HSE06 ΔSCF on r²SCAN geometries run on amorphous oxide of In and Zn in the atomic ratio 1:1, In atom (with a share of the trapped electrons; neighbours O at 2.10, 2.13, 2.19 and 2.21 Å; nearest metal Zn at 2.91 Å; 2.13 Å from the defect) at an O vacancy holding one H (charge -1; as H on metal; the missing O was bonded to 4 In; nearest metals In at 1.9 Å, In at 2.1 Å, In at 2.3 Å, In at 2.6 Å and Zn at 3.1 Å) (remark: not checked against measurements; a learned potential made the glass; it may ionize in a larger cell; metals trap two of the electrons, and in HSE06 such forms are almost never as stable as charge +1; without the cell's charged background, about 0.2 eV higher per unit of positive charge) finished: core-electron binding energy shift ΔCEBE of In 3d from the In mean in the defect-free film = -0.14 eV
PBEsol ΔSCF on r²SCAN geometries run on c-In2O3, F at an interstitial site (F_i), charge -1, atom: In with 6 O at 2.15 to 2.32 Å and 1 F at 2.23 Å, 2.2 Å from the defect (remark: such values missed their lab check, which had only other elements) finished: ΔEB(In 3d) relative to the same site in the perfect lattice = -0.34 eV, In 3d core-level binding energy shift relative to the average over In sites in the perfect crystal = -0.33 eV
LAK ΔSCF on r²SCAN geometries run on amorphous oxide with a metal composition of In:Ga:Zn = 2:2:1, In atom (neighbours O at 2.07, 2.08, 2.09, 2.20 and 2.23 Å; nearest metal Ga at 2.95 Å; 3.64 Å from the defect) at interstitial H (charge +1; as a hydroxyl; nearest metals In at 2.4 Å, In at 2.6 Å, Ga at 2.7 Å, In at 3.1 Å and In at 3.3 Å) (remark: not checked against measurements; a learned potential made the glass; includes a lasting rearrangement of the glass; without the cell's charged background, about 0.2 eV higher per unit of positive charge) finished: core-electron binding energy shift ΔCEBE of In 3d from the In mean in the defect-free film = 0.15 eV
HSE06 ΔSCF on r²SCAN geometries run on low-density a-InGaZnO4 (ρ = 4.75 g/cm³), In atom (neighbours O at 2.09, 2.11, 2.12, 2.12 and 2.24 Å; nearest metal Zn at 2.98 Å), pristine, quenched model 2 (remark: not checked against measurements; a learned potential made the glass) finished: core-electron binding energy shift ΔCEBE of In 3d from the In mean in the defect-free film = 0.06 eV
LAK ΔSCF on r²SCAN geometries run on amorphous oxide with a metal composition of In:Ga:Zn = 1:2:1, In atom (with a share of the trapped electrons; neighbours O at 2.07, 2.15, 2.41 and 2.58 Å; nearest metal Ga at 2.64 Å; 1.35 Å from the defect) at an O vacancy (charge 0; the missing O was bonded to 3 In and 1 Ga; nearest metals In at 1.3 Å, Ga at 2.0 Å, In at 2.4 Å, In at 2.5 Å and Zn at 3.1 Å) (remark: not checked against measurements; a learned potential made the glass) finished: core-electron binding energy shift ΔCEBE of In 3d from the In mean in the defect-free film = 0.14 eV
r²SCAN ΔSCF run on amorphous oxide with a metal composition of In:Ga:Zn = 3:1:1, In atom (with a share of the trapped electrons; neighbours O at 2.16, 2.19, 2.29 and 2.33 Å; nearest metal In at 2.81 Å; 3.61 Å from the defect) at interstitial H (charge -1; as a hydroxyl; nearest metals In at 2.5 Å, Zn at 2.7 Å, In at 2.7 Å, In at 2.8 Å and In at 3.1 Å) (remark: not checked against measurements; a learned potential made the glass; it may ionize in a larger cell; metals trap two of the electrons, and in HSE06 such forms are almost never as stable as charge +1; includes a lasting rearrangement of the glass; without the cell's charged background, about 0.2 eV higher per unit of positive charge) finished: core-electron binding energy shift ΔCEBE of In 3d from the In mean in the defect-free film = -0.49 eV
HSE06 ΔSCF on r²SCAN geometries run on amorphous In-Ga-Zn oxide (In:Ga:Zn = 2:1:1), In atom (neighbours O at 2.05, 2.07, 2.15, 2.21 and 2.33 Å; nearest metal In at 3.16 Å; 2.75 Å from the defect) at interstitial H (charge +1; as a hydroxyl; nearest metals Ga at 2.5 Å, Zn at 2.6 Å, In at 2.7 Å, Zn at 2.8 Å and In at 3.0 Å) (remark: not checked against measurements; a learned potential made the glass; includes a lasting rearrangement of the glass; without the cell's charged background, about 0.2 eV higher per unit of positive charge) finished: core-electron binding energy shift ΔCEBE of In 3d from the In mean in the defect-free film = 0.38 eV
HSE06 ΔSCF on r²SCAN geometries run on amorphous oxide with a metal composition of In:Ga:Zn = 4:1:1, In atom (neighbours O at 2.08, 2.11, 2.17, 2.21 and 2.25 Å; nearest metal Zn at 3.15 Å; 2.44 Å from the defect) at an O vacancy (charge +2; the missing O was bonded to 3 In and 1 Zn; nearest metals Zn at 2.1 Å, In at 2.4 Å, In at 2.7 Å, In at 2.8 Å and Ga at 3.2 Å) (remark: not checked against measurements; a learned potential made the glass; includes a lasting rearrangement of the glass; without the cell's charged background, about 0.2 eV higher per unit of positive charge) finished: core-electron binding energy shift ΔCEBE of In 3d from the In mean in the defect-free film = 0.61 eV
LAK ΔSCF on r²SCAN geometries run on amorphous oxide of In and Zn in the atomic ratio 1:2, metal with a share of the trapped electrons at an O vacancy (charge 0) (remark: not checked against measurements; a learned potential made the glass; some sites may ionize in a larger cell; some sites aren't minima in HSE06; some sites include a lasting rearrangement of the glass) finished: site-averaged In 3d CLS (10 In sites, site BE minus mean In BE in the defect-free film) = -0.25 eV, lowest In 3d chemical shift from the mean indium binding energy in the defect-free film (10 sites where the atom is indium) = -0.65 eV, shift in In 3d core-electron binding energy (ΔCEBE) from the In average of the film without defects, maximum of 10 indium sites = 0.25 eV, In 3d XPS BE shift variability between sites where the probed atom is In (1 SD, n = 10) = 0.36 eV, mean shift in In 3d core-electron binding energy (ΔCEBE) across the 4 sites whose first coordination shell is 3 O, measured from the In average in the defect-free film = -0.08 eV, mean shift in In 3d core-electron binding energy (ΔCEBE) across the 3 sites whose first coordination shell is 4 O, measured from the In average in the defect-free film = -0.23 eV
HSE06 ΔSCF on r²SCAN geometries run on InP, native P interstitial (P_i), charge -1, atom: In with 4 P at 2.46 to 2.59 Å, 2.5 Å from the defect (remark: such values missed their lab check, which had only other elements; one k-point can split like atoms by about 0.3 eV) finished: In 3d core-level shift (CLS) referenced to the ideal bulk crystal = -0.60 eV
r²SCAN ΔSCF run on amorphous oxide with a metal composition of In:Ga:Zn = 3:1:2, In atom (neighbours O at 2.07, 2.08, 2.13, 2.20, 2.30 and 2.57 Å; nearest metal Ga at 3.34 Å; 2.49 Å from the defect) at interstitial H (charge +1; as a hydroxyl; nearest metals Zn at 2.4 Å, In at 2.5 Å, In at 2.7 Å, Ga at 3.0 Å and In at 3.0 Å) (remark: not checked against measurements; a learned potential made the glass; without the cell's charged background, about 0.2 eV higher per unit of positive charge) finished: core-electron binding energy shift ΔCEBE of In 3d from the In mean in the defect-free film = -0.04 eV
LAK ΔSCF on r²SCAN geometries run on amorphous oxide with a metal composition of In:Ga:Zn = 5:1:6, In atom (with a share of the trapped electrons; neighbours O at 2.15, 2.19, 2.30 and 2.46 Å; nearest metal Zn at 2.64 Å; 4.89 Å from the defect) at interstitial H (charge -1; as a hydroxyl; nearest metals Zn at 2.1 Å, In at 2.4 Å, Zn at 2.5 Å, Zn at 2.6 Å and Zn at 2.9 Å) (remark: not checked against measurements; a learned potential made the glass; the structure isn't a minimum in HSE06; it may ionize in a larger cell; metals trap two of the electrons, and in HSE06 such forms are almost never as stable as charge +1; includes a lasting rearrangement of the glass; without the cell's charged background, about 0.2 eV higher per unit of positive charge) finished: core-electron binding energy shift ΔCEBE of In 3d from the In mean in the defect-free film = -0.64 eV